According to vdW-DF3-opt1, AsIO2Pb [Cmcm, No. 63] has an electron band mass of 0.27 m₀. According to OFR2, Mo3NbTa [R3m, No. 160] has a near-Fermi-level density of states (DOS, window half-width ≈ 0.2 eV) of 0.523 states/eV per atom. According to HSE06, ZnRh2NiC [P4/mmm] has a lowest zone-center optical phonon frequency (negative if imaginary) of 105.3 cm^-1. According to LDA, HfZnZr [I4mm, No. 107] has a formation energy from the elements of -0.18 eV atom⁻¹. According to PBEsol, Al2SiTi [I4/mmm, No. 139] (at the lattice parameters of ZrAl2Si) (remark: without LO-TO splitting) has an ω_max(Γ) of 332 cm^-1. At the PBEsol level, CuP2PdSr2 [P-6m2, No. 187] shows a lowest zone-center optical phonon frequency (negative if imaginary) of 85.57 cm^-1. According to r2SCAN, AlAsIn5N5 [P3m1, No. 156] has a near-Fermi-level density of states (DOS, window half-width ≈ 0.4 eV) of 0.099 states/eV per atom. At the PBEsol level, Ge4Nb4Ta2TiZr [I4mm, No. 107] shows a formation energy from the elements of -0.49 eV atom⁻¹. At the LDA level, vanadium tetraphosphide (VP4) [C2/c, No. 15] (biaxially strained by -1.6% in the (100) plane) shows a near-Fermi-level density of states (DOS, window half-width ≈ 0.2 eV) of 0.456 states/eV per atom, a strain energy of 6.238 meV per atom and a ⟨σ∥⟩ (tension positive) of -4.290 GPa. According to BEEF-vdW, CN2TiW2 [P3m1, No. 156] has a formation energy from the elements of -0.50 eV atom⁻¹. At the r2SCAN level, Cu4In3LaO8 [R-3m, No. 166] shows a D_calc of 6.073 g/cm³, an average nearest-neighbor distance ⟨dNN⟩ of 1.928 Å, a unit cell dimension a of 6.888 Å, a cell length c of 17.28 Å, a La–neighbour distance averaged over the 6 closest atoms of 2.395 Å and an In–neighbour distance averaged over the 6 closest atoms of 2.210 Å. At the HSE06 level, MgZnSSe [P63mc] (at 1 GPa) shows a computed Eg of 3.18 eV. At the N12 level, CoSiSn [F-43m, No. 216] (at the lattice parameters of CoAlSi) shows a near-Fermi-level density of states (DOS, window half-width ≈ 0.2 eV) of 0.339 states/eV per atom, an average electron speed at the Fermi level of 7.950 10⁵ m/s and a maximum atom-resolved spin moment of 0.000 μB. According to WC, CoV [Pm-3m] has a magnetic moment per atom of 0.93 μB per atom. According to DD-r²SCANH, AgI2Tl [I4/mcm, No. 140] (at a pressure of 3 GPa) has a computed minimum direct band gap of 2.250 eV. According to r2SCAN, Cu4GeHg2S8Si [Pm, No. 6] (+1% [100] uniaxial strain) (remark: without LO-TO splitting) has an ω_max(Γ) of 499 cm^-1.